Computed values

We ran r2SCAN on F2 Na1 Tl1 (R-3m) and found that its E_form is -2.36 eV atom⁻¹.

We ran r2SCAN on Co1 Li2 O1 Se1 (Pmma) and found that its current spin polarization along the optimal direction is 0.0 %, its largest altermagnetic band splitting is 0.00 eV, its avg. altermagnetic splitting ΔE_avg is 0.000 eV and its energy gain of the most stable altermagnetic configuration over the lowest non-altermagnetic one is -1.4 meV per magnetic atom.

We ran r2SCAN+U on Al1 Cr1 O4 Zn1 (P-4m2) and found that its E_form is -2.62 eV atom⁻¹.

When Ag3 Cs1 Hg1 Te3 (Cmme) is calculated with r2SCAN+rVV10, the magnetic moment per atom is 0.00 Bohr magnetons per atom.

We ran HSE06 on RuAsS (Fdd2) and found that its calculated band gap is 1.03 eV. As measured, RuAsS (arsenopyrite type, P21/c) has an optical gap of 1.2 eV (298 K, approximate, diffuse reflectance).

When Cl6 Cu1 Fe1 (P2/c) is calculated with r2SCAN+rVV10, the E_form is -0.84 eV atom⁻¹.

When NaBiW2O8 (I-4) is calculated with HSE06, the magnetic moment per atom is 0.00 Bohr magnetons per atom.

When CaSnTe2 (P4/mmm) is calculated with PBE, the cell volume per atom is 33.0 A^3/atom.

When Fe5 O8 (R-3m) is calculated with r2SCAN, the E_form is -1.55 eV atom⁻¹.

When Cs1 K1 O4 Ru1 (C2) is calculated with r2SCAN, the magnetic moment per atom is 0.00 Bohr magnetons per atom.

We ran r2SCAN on In2 Mg1 S2 Se2 (R-3m) and found that its mass density is 4.29 g/cm3 and its atomization energy per atom is 3.49 eV atom⁻¹.

When Ta3Te2Se4 (P3m1) is calculated with optB86b-vdW, the cell volume per atom is 23.5 A^3/atom.

When Cl6 Mo1 W1 (P312) (element: Mo) is calculated with PBEsol+U+V, the average Hubbard interaction ⟨U⟩ by the linear-response (LR) method is 3.65 eV, the mean linear-response V (metal–ligand) is 0.31 eV and the d-projected weight at the valence-band maximum (VBM) within PBEsol+U+V is 59 %.

When Ag1 Cl4 Cu3 (C2/m) is calculated with HSE06, the calculated lowest direct bandgap is 3.07 eV.

We ran r2SCAN+U on Fe1 Ga1 Mn2 O6 (R3) and found that its largest site-resolved magnetic moment is 4.09 μ_B, its μ_0M_s is 0.00 T and its E(lowest non-FM order) − E(FM) is -32 meV per magnetic atom.

We ran r2SCAN+rVV10 on Cl1 Gd1 H1 (R-3m) and found that its mass density is 5.63 g/cm3, its decomposition energy (negative if stable) is -63 meV/atom, its atomization energy per atom is 4.30 eV atom⁻¹ and its electronic DOS g(EF) is 0.13 per eV per atom.

When Y2Cr2O7 (Fd-3m) is calculated with r2SCAN, the magnetic moment per atom is 0.36 Bohr magnetons per atom.

We ran r2SCAN+U on nickel(II) niobate (P-31m) and found that its largest site-resolved magnetic moment is 1.74 μ_B, its μ_0M_s is 0.00 T and its E(lowest non-FM order) − E(FM) is -5 meV per magnetic atom.

We ran G0W0 from r2SCAN (with r2SCAN's spin-orbit coupling added) on BaGeTeO6 (P312) and found that its calculated direct bandgap Eg,dir (G0W0 with SOC) is 6.11 eV and its calculated energy difference between the lowest direct and fundamental quasiparticle gaps (G₀W₀ including spin–orbit coupling) is 0.17 eV.

When Au3 Bi1 S3 (R3c) (start: r²SCAN) is calculated with GW (G0W0 from r2SCAN), the calculated band gap is 1.78 eV.

When Fe2 O7 Rb8 (P21/c) is calculated with r2SCAN, the calculated band gap is 1.63 eV.

We ran r2SCAN on Bi2 Mn1 Sr2 (P-6m2) and found that its r2SCAN saturation magnetization μ_0M_s is 0.00 T.

When Ba4 Co2 I5 S4 (I4/m) is calculated with r2SCAN+rVV10 (remark: the magnetic order is undecided), the largest site-resolved magnetic moment is 2.17 μ_B and the μ_0M_s is 0.02 T.

We ran r2SCAN+U+rVV10 on F8 Mn1 Sb1 (C2/m) and found that its mass density is 4.30 g/cm3 and its decomposition energy (negative if stable) is 30 meV/atom.